{"compound": "Fe4HfMnO8", "space_group": "#216", "method": "PBEsol", "remark": "not the ground state", "ΔHf [eV atom⁻¹]": -1.60}
{"compound": "SnGeSb4Se8", "space_group": "C2/m", "method": "PET-MAD-S 1.6 (machine-learned potential)", "remark": "doubtful: it includes the strain energy of another functional's geometry", "ΔHf [eV atom⁻¹]": -0.25}